Simulation summary

* orthorhombic V$_{6}$Cu$_{3}$Ag (space group Amm2): SOGGA (remark: doubtful: it includes the strain energy of another functional's geometry) V$_{3}$Cu$_{2}$–V$_{3}$Ag$_{2}$ mixing energy (I4/mmm endmembers as reference) 24.03 meV per atom